Computed values

Compound	Symmetry	System	Functional	E<sub>strain</sub> [meV per atom]	Mean biaxial stress (tension positive) [GPa]
KNaTa<sub>2</sub>O<sub>6</sub>	P4/mmm	+1.2% (110) biaxial strain	SevenNet-0 (machine-learned potential)	4.035	4.128